Calculated properties

formula  case  method  remark  initial-state O 1s core-level binding energy shift relative to the O average in the defect-free film [eV]  initial-state O 1s core-level binding energy shift relative to the same atom in the defect-free structure [eV]
amorphous Ga-Zn oxide (Ga:Zn = 1:1)  O atom (bonded to 2 Ga and 2 Zn; 3.80 Å from the defect) at an O vacancy (charge +2; the missing O was bonded to 1 Ga and 2 Zn; nearest metals Zn at 1.9 Å, Ga at 2.4 Å, Zn at 2.4 Å, Ga at 2.7 Å and Zn at 2.8 Å)  r2SCAN  not checked against measurements; a learned potential made the glass; without the cell's charged background, about 0.2 eV higher per unit of positive charge; with the core hole its sign may differ  0.89  0.54
indium gallium oxide (amorphous, 1 In per 2 Ga)  O atom (bonded to 2 In and 2 Ga; 3.08 Å from the defect) at interstitial H (charge -1; as H on metal; nearest metals In at 1.7 Å, In at 2.3 Å, Ga at 3.0 Å, In at 3.1 Å and Ga at 3.1 Å)  r2SCAN  not checked against measurements; a learned potential made the glass; usually not the lowest form at this charge; without the cell's charged background, about 0.2 eV higher per unit of positive charge; with the core hole its sign may differ  0.28  0.24
indium gallium oxide (amorphous, 2 In per 1 Ga)  O atom (bonded to 2 In and 1 Ga; 3.20 Å from the defect) at interstitial H (charge -1; as a hydroxyl; nearest metals In at 2.6 Å, In at 2.6 Å, In at 2.8 Å, In at 2.9 Å and In at 3.3 Å)  r2SCAN  not checked against measurements; a learned potential made the glass; metals trap two of the electrons, and in HSE06 such forms are almost never as stable as charge +1; without the cell's charged background, about 0.2 eV higher per unit of positive charge; with the core hole its sign may differ  -0.12  0.33
amorphous In-Ga-Zn-O (In:Ga:Zn = 1:1:2)  O atom (bonded to 1 In, 1 Ga and 2 Zn; 2.91 Å from the defect) at an O vacancy holding one H (charge -1; as H on metal; the missing O was bonded to 1 In, 1 Ga and 2 Zn; nearest metals In at 1.7 Å, Zn at 2.1 Å, Zn at 2.2 Å, Ga at 2.6 Å and Ga at 3.5 Å)  r2SCAN  not checked against measurements; a learned potential made the glass; metals trap two of the electrons, and in HSE06 such forms are almost never as stable as charge +1; without the cell's charged background, about 0.2 eV higher per unit of positive charge; with the core hole its sign may differ  -0.26  -0.39
amorphous In-Ga-Zn-O (In:Ga:Zn = 1:3:6)  O atom (bonded to 1 Ga and 3 Zn; 2.79 Å from the defect) at an O vacancy holding one H (charge -1; as H on metal; the missing O was bonded to 1 In, 1 Ga and 2 Zn; nearest metals Zn at 1.9 Å, Zn at 2.0 Å, Ga at 2.0 Å, In at 2.2 Å and Zn at 2.8 Å)  r2SCAN  not checked against measurements; a learned potential made the glass; it may ionize in a larger cell; metals trap two of the electrons, and in HSE06 such forms are almost never as stable as charge +1; without the cell's charged background, about 0.2 eV higher per unit of positive charge; with the core hole its sign may differ  -0.19  0.03
gallium zinc oxide (amorphous, 2 Ga per 1 Zn)  O atom (bonded to 3 Ga; 3.31 Å from the defect) at an O vacancy (charge +2; the missing O was bonded to 2 Ga and 1 Zn; nearest metals Ga at 2.1 Å, Zn at 2.1 Å, Ga at 2.5 Å, Zn at 2.8 Å and Ga at 3.1 Å)  r2SCAN  not checked against measurements; a learned potential made the glass; includes a lasting rearrangement of the glass; without the cell's charged background, about 0.2 eV higher per unit of positive charge; with the core hole its sign may differ  0.08  -0.02
In<sub>2</sub>O<sub>3</sub> (amorphous)  O atom (bonded to 4 In; 2.54 Å from the defect) at an O vacancy (charge +2; the missing O was bonded to 4 In; nearest metals In at 2.2 Å, In at 2.6 Å, In at 2.7 Å, In at 2.8 Å and In at 3.6 Å)  r2SCAN  not checked against measurements; a learned potential made the glass; includes a lasting rearrangement of the glass; without the cell's charged background, about 0.2 eV higher per unit of positive charge; with the core hole its sign may differ  0.12  0.10
gallium zinc oxide (amorphous, 1 Ga per 2 Zn)  O atom (bonded to 1 Ga and 3 Zn; to 1 Ga and 2 Zn without the defect; 2.46 Å from the defect) at interstitial H (charge -1; as H on metal; nearest metals Zn at 1.7 Å, Ga at 1.8 Å, Ga at 2.7 Å, Zn at 2.8 Å and Zn at 3.0 Å)  r2SCAN  not checked against measurements; a learned potential made the glass; usually not the lowest form at this charge; includes a lasting rearrangement of the glass; without the cell's charged background, about 0.2 eV higher per unit of positive charge; with the core hole its sign may differ  -0.17  0.04